DFT results

Task: estimate the transition-state theory with Eckart tunneling on ωB97M-V//ωB97X-D3(BJ) result for the gas-phase protolysis Pt(CH3)3Cp + N2H4 → Pt(NH2NH)(CH3)2Cp + CH4 (remark: this method missed its lab check on rates).
Answer: log₁₀ reaction probability per collision (100 °C, high-pressure limit) -30.4, log₁₀ reaction probability per collision (200 °C, high-pressure limit) -25.4, log₁₀ reaction probability per collision (300 °C, high-pressure limit) -22.0 and log₁₀ reaction probability per collision (400 °C, high-pressure limit) -19.5

Q: What does transition-state theory with Eckart tunneling on ωB97M-V//ωB97X-D3(BJ) give for the gas-phase silylation reaction Cu(acac)2 + SiH2Cl2 ⟶ Cu(SiHCl2)(acac) + H(acac) (Hacac: acetylacetone (enol), acac: acetylacetonate) (remark: not checked against measurements)?
A: The log₁₀ reaction probability per collision (100 °C, high-pressure limit) is -24.5, the log₁₀ reaction probability per collision (200 °C, high-pressure limit) is -20.5, the log₁₀ reaction probability per collision (300 °C, high-pressure limit) is -17.9 and the log₁₀ reaction probability per collision (400 °C, high-pressure limit) is -16.0.

Q: What does transition-state theory with Eckart tunneling on ωB97M-V//ωB97X-D3(BJ) (ωB97X-V for some structures) give for the gas-phase ligand exchange Ru(acac)2(CO)2 + Al(CH3)3 → Ru(acac)(CH3)(CO)2 + Al(acac)(CH3)2 (acac: acetylacetonate) (remark: not checked against measurements)?
A: The log₁₀ reaction probability per collision (100 °C, high-pressure limit) is -8.9, the log₁₀ reaction probability per collision (200 °C, high-pressure limit) is -8.3, the log₁₀ reaction probability per collision (300 °C, high-pressure limit) is -7.9 and the log₁₀ reaction probability per collision (400 °C, high-pressure limit) is -7.6.

Q: What does transition-state theory with Eckart tunneling on ωB97M-V//ωB97X-D3(BJ) give for the gas-phase ligand exchange VCl4 + SiH(CH3)3 → VHCl3 + SiCl(CH3)3 (remark: not checked against measurements)?
A: The log₁₀ reaction probability per collision (100 °C, high-pressure limit) is -15.6, the log₁₀ reaction probability per collision (200 °C, high-pressure limit) is -13.4, the log₁₀ reaction probability per collision (300 °C, high-pressure limit) is -11.9 and the log₁₀ reaction probability per collision (400 °C, high-pressure limit) is -10.9.

Task: estimate the transition-state theory with Eckart tunneling on ωB97M-V//ωB97X-D3(BJ) result for the oxidative addition reaction RhCl3 + N2H4 → Rh(NH2)2Cl3 in the gas phase (remark: this method missed its lab check on rates; a ground state's spin is unsure; spin-contaminated; may be far slower at low pressure; the pair may be trapped as a complex).
Answer: log₁₀ reaction probability per collision (100 °C, high-pressure limit) -6.9, log₁₀ reaction probability per collision (200 °C, high-pressure limit) -6.6, log₁₀ reaction probability per collision (300 °C, high-pressure limit) -6.3 and log₁₀ reaction probability per collision (400 °C, high-pressure limit) -6.0

Task: estimate the transition-state theory with Eckart tunneling on ωB97M-V//ωB97X-D3(BJ) result for the formation of Nb(CH3O)4(HCHO) and OH from Nb(CH3O)5 and a free O atom via gas-phase abstraction (remark: not checked against measurements; overstated, as the saddle lies below the reactants).
Answer: log₁₀ reaction probability per collision (100 °C, high-pressure limit) -0.5, log₁₀ reaction probability per collision (200 °C, high-pressure limit) -1.1, log₁₀ reaction probability per collision (300 °C, high-pressure limit) -1.6 and log₁₀ reaction probability per collision (400 °C, high-pressure limit) -1.8

Task: estimate the transition-state theory with Eckart tunneling on ωB97M-V//ωB97X-D3(BJ) result for the gas-phase protolysis Ta(CH3)3Cl2 + CH3CH2OH → Ta(CH3CH2O)(CH3)3Cl + HCl (remark: this method missed its lab check on rates).
Answer: log₁₀ reaction probability per collision (100 °C, high-pressure limit) -8.1, log₁₀ reaction probability per collision (200 °C, high-pressure limit) -7.6, log₁₀ reaction probability per collision (300 °C, high-pressure limit) -7.2 and log₁₀ reaction probability per collision (400 °C, high-pressure limit) -6.9

Q: What does transition-state theory with Eckart tunneling on ωB97M-V//ωB97X-D3(BJ) give for the gas-phase protolysis ScCp2Cl + HCOOH → Sc(HCOO)Cp2 + HCl (remark: this method missed its lab check on rates; overstated, as the saddle lies below the reactants)?
A: The log₁₀ reaction probability per collision (100 °C, high-pressure limit) is -2.8, the log₁₀ reaction probability per collision (200 °C, high-pressure limit) is -3.5, the log₁₀ reaction probability per collision (300 °C, high-pressure limit) is -4.0 and the log₁₀ reaction probability per collision (400 °C, high-pressure limit) is -4.2.

Q: What does transition-state theory with Eckart tunneling on ωB97M-V//ωB97X-D3(BJ) give for the gas-phase reaction B(CH3)3 + N2H4 → B(CH3)2(NHNH2) + CH4 (remark: this method missed its lab check on rates)?
A: The log₁₀ reaction probability per collision (100 °C, high-pressure limit) is -17.2, the log₁₀ reaction probability per collision (200 °C, high-pressure limit) is -14.8, the log₁₀ reaction probability per collision (300 °C, high-pressure limit) is -13.1 and the log₁₀ reaction probability per collision (400 °C, high-pressure limit) is -11.9.

Q: What does transition-state theory with Eckart tunneling on ωB97M-V//ωB97X-D3(BJ) give for the gas-phase reaction SiHCl2OH + H2O → SiHCl(OH)2 + HCl (remark: this method missed its lab check on rates; part of the path wasn't followed, so the barrier may be higher)?
A: The log₁₀ reaction probability per collision (100 °C, high-pressure limit) is -12.5, the log₁₀ reaction probability per collision (200 °C, high-pressure limit) is -10.9, the log₁₀ reaction probability per collision (300 °C, high-pressure limit) is -9.9 and the log₁₀ reaction probability per collision (400 °C, high-pressure limit) is -9.1.